CoAl6 [R-3m, No. 166] / GGA-PBEsol / volume 15 Å³/atom